Calculated properties

HSE06 gives Sc3AlC (Cmmm) (at the lattice parameters of Sc3AlO) a density of states within about 0.2 eV of the Fermi energy of 0.365 states/eV per atom.

LDA predicts that Cs2PbSe2O8 (R-3m) (remark: without LO-TO splitting) has a top zone-centre optical mode of 882 1/cm.

PBEsol predicts that ScNbSn (P4/nmm) (remark: doubtful: the cell is unstable against strain in DFT) has an elastic modulus C11 of 86.98 GPa, an elastic modulus C12 of 146.6 GPa, an elastic modulus C13 of 72.98 GPa, an elastic modulus C33 of 198.6 GPa and an elastic modulus C44 of 39.94 GPa.

optB88-vdW predicts that LaNi3Cu2 (P6/mmm) (+1.2% biaxial strain in the (0001) plane) has a density of states within about 0.2 eV of the Fermi energy of 0.593 states/eV per atom, a strain energy per atom of 2.879 meV per atom and a mean in-plane stress σ∥ (positive = tensile) of 2.575 GPa.

HLE17 predicts that SrMoF6 (P312) (+0.8% equibiaxial strain in (11-20)) has a net magnetization of 0.2 μB/atom.

PBEsol predicts that LaMgNi2Ga2 (P-3m1) (at 3 GPa) has a density of states within about 0.2 eV of the Fermi energy of 0.602 states/eV per atom.

HSE06 gives InAl2N3 (I-4m2) (at 10 GPa) a computed band gap of 3.2 eV.

r2SCAN+D3(BJ) predicts that Na3Bi2SbTe6 (C2/m) has an electron band mass of 0.16 m₀.

PBEsol predicts that SrLaAu2Sb2 (P-3m1) (remark: doubtful) has a Drude plasma energy ħω_p along the c axis of 1.391 eV and a ρλ product along [001] of 91.17 10⁻¹⁶ Ω m².

vdW-DF-cx gives MgTaAu2 (I4/mmm) a volume of 17 A^3/atom.

LDA predicts that Ti2CoRuPt2Al2 (C222) has a computed band gap of 0.0 eV.

PBEsol predicts that NaLiZnO2 (P3m1) has a volume of 11 A^3/atom.

HSE06 predicts that RaAuSeF (P4/nmm) has a cell parameter a of 4.469 angstrom, a unit-cell parameter c of 9.430 angstrom, a density of 9.188 g/cm³, a mean nearest-neighbour (NN) spacing of 2.749 angstrom, a shortest bond length from Ra to its first coordination sphere of 2.733 angstrom and a longest Ra–neighbour distance in the first coordination sphere of 2.733 angstrom.

EV93 gives CdHgZn2Se4 (R3m) a directionally averaged hole effective mass (harmonic mean) of 0.262 m₀.

r2SCAN gives MoCo2 (Immm) (under biaxial strain of +3% in the (001) plane, other dimensions fixed) a density of states within about 0.2 eV of the Fermi energy of 0.741 states/eV per atom, a Fermi velocity averaged over the Fermi surface of 3.624 10⁵ m/s, a spin polarization near EF of -29.74 %, a largest single-site spin moment (m_max) of 1.539 μB, a strain energy per atom of 31.38 meV per atom and a mean in-plane stress σ∥ (positive = tensile) of 12.88 GPa.

r2SCAN+SOC gives BaSr2ZrAl2O9 (P-3m1) (+1% equibiaxial strain in (0001)) a volume of 12 A^3/atom.